{"formula": "underdense amorphous InGaZnO₄ of density 4.75 g/cm³", "case": "H atom (neighbours Zn at 1.68 Å (which has 3 O), Ga at 1.95 Å (4 O); nearest O at 2.62 and 2.69 Å) at interstitial H (charge 0; as H on metal; nearest metals Zn at 1.7 Å, Ga at 2.0 Å, Zn at 3.3 Å, Zn at 3.7 Å and In at 3.7 Å)", "xc": "LAK on r2SCAN geometries", "remark": "a learned potential made the glass; the structure isn't a minimum in HSE06; this form is never the stable one in HSE06", "isotropic part of the ¹H hyperfine tensor [MHz]": 489, "smallest-magnitude eigenvalue of the ¹H hyperfine matrix [MHz]": 486, "A_mid(¹H) (hyperfine principal value of intermediate magnitude) [MHz]": 488, "¹H A-tensor principal value (largest by absolute value) [MHz]": 492}
{"formula": "a-InGaZnO (In:Ga:Zn = 1:3:2)", "case": "H atom (neighbours Zn at 1.68 Å (which has 3 O), Ga at 1.73 Å (3 O); nearest O at 2.58 and 2.83 Å) at an O vacancy holding one H (charge 0; as H on metal; the missing O was bonded to 2 Ga and 1 Zn; nearest metals Ga at 1.6 Å, Ga at 1.9 Å, Zn at 2.2 Å, Ga at 3.2 Å and Ga at 3.3 Å)", "xc": "HSE06 on r2SCAN geometries", "remark": "not checked against measurements; a learned potential made the glass; this form is never the stable one in HSE06", "isotropic part of the ¹H hyperfine tensor [MHz]": 220, "smallest-magnitude eigenvalue of the ¹H hyperfine matrix [MHz]": 214, "A_mid(¹H) (hyperfine principal value of intermediate magnitude) [MHz]": 215, "¹H A-tensor principal value (largest by absolute value) [MHz]": 230}